DFT results

r2SCAN gives Rh3S8 in R-3, no. 148 a minimum principal-axis bare plasma energy ħω_p,min of 1.26 eV.

r2SCAN predicts that Mg2Ir5BeB2 in P4/mbm has a minimum principal-axis bare plasma energy ħω_p,min of 3.86 eV and a position of the lowest plasmon resonance of 22.57 eV.

r2SCAN gives Ni4B3 in Pnma, no. 62 a minimum principal-axis bare plasma energy ħω_p,min of 2.35 eV and a position of the lowest plasmon resonance of 23.90 eV.

r2SCAN predicts that AlFe2B2 in P4/mbm, no. 127 has a minimum principal-axis bare plasma energy ħω_p,min of 2.30 eV, a position of the lowest plasmon resonance of 23.82 eV and a bandwidth of hyperbolic dispersion of 0.00 eV.